Calculated properties

| Compound | Symmetry | Theory | Remark | Formation energy referenced to the I-4 phases of ScPO4 and GaPO4 [meV atom⁻¹] |
|---|---|---|---|---|
| GaScP2O8 | #81 | GGA-PBEsol | doubtful: the cell and its end members may not have kept one structure | 14.10 |